When 2H-MoS2:As (P63/mmc, [As] = 5.8×10²⁰ cm⁻³, 1.56% of S sites) (bulk layered host at its undoped r2SCAN+rVV10 lattice constants, regularly spaced neutral dopants, without spin-orbit effects) is calculated with TASK on r²SCAN+rVV10 geometries (remark: not checked against measurements), the energy of the conduction valley at K relative to the valley between Γ and K (undoped host) is -0.072 eV and the change on doping in the energy of the conduction valley at K relative to the valley between Γ and K is 0.018 eV.